Simulation summary

compound & symmetry & case & method & ΔE vs. the undeformed cell [meV/atom] & uniaxial stress (+ tensile, − compressive) [GPa] \\
\hline
InAlN2 & P3m1 & -1.5% uniaxial strain along [0001] & r²SCAN & 2.668 & -3.977 \\